Simulation summary

GFN1-xTB (tight binding) predicts that hcp iridium has an energy relative to fcc of 63.34 meV atom⁻¹.